Simulation summary

r2SCAN meta-GGA gives the Y(Al)-Mg(Al) complex in aluminium nitride (AlN) (charge -1) (remark: such values missed their lab check) an initial-state N 1s binding-energy shift from the perfect crystal (one atom 1.4 Å from the defect's centre) of -1.50 eV, an initial-state N 1s binding-energy shift from the perfect crystal (one atom 2.0 Å from the defect's centre) of -0.65 eV, an initial-state N 1s binding-energy shift from the perfect crystal (mean over 2 atoms 2.8 Å from the defect's centre) of -0.97 eV, an initial-state N 1s binding-energy shift from the perfect crystal (mean over 2 atoms 3.1 Å from the defect's centre) of -1.20 eV, an initial-state N 1s binding-energy shift from the perfect crystal (one atom 3.6 Å from the defect's centre) of -0.67 eV and an initial-state N 1s binding-energy shift from the perfect crystal (one atom 4.3 Å from the defect's centre) of -0.24 eV.
r2SCAN meta-GGA predicts that the P(Si)-Hf(Si) complex in beta-trisilicon tetranitride (charge +1) (remark: such values missed their lab check) has an initial-state N 1s binding-energy shift from the perfect crystal (one atom 0.9 Å from the defect's centre) of 0.82 eV, an initial-state N 1s binding-energy shift from the perfect crystal (one atom 2.2 Å from the defect's centre) of 0.13 eV, an initial-state N 1s binding-energy shift from the perfect crystal (mean over 2 atoms 2.4 Å from the defect's centre) of 1.46 eV, an initial-state Si 2p binding-energy shift from the perfect crystal (one atom 2.6 Å from the defect's centre) of 0.72 eV, an initial-state N 1s binding-energy shift from the perfect crystal (one atom 3.0 Å from the defect's centre) of 1.20 eV and an initial-state N 1s binding-energy shift from the perfect crystal (mean over 2 atoms 3.1 Å from the defect's centre) of -0.22 eV.